Computed values

crystal; symmetry; theory; net magnetization [μ_B/atom]
Pb4Lu2O7; No. 45; r²SCANh; 0.00